Computed values

- Zr₂TiN₃ (space group Immm, no. 71), H in dilute solid solution: r²SCAN solution energy of H on the N site 0.01 eV, heat of solution of hydrogen on the nitrogen sublattice at the solubility limit 0.47 eV, H_N defect relaxation volume ΔV_rel -0.3 Å³
- Hf₄Zr₃N₈ (space group C2/m, no. 12), H in dilute solid solution: r²SCAN solution energy of H on the N site 1.95 eV, heat of solution of hydrogen on the nitrogen sublattice at the solubility limit 2.01 eV, H_N defect relaxation volume ΔV_rel 0.4 Å³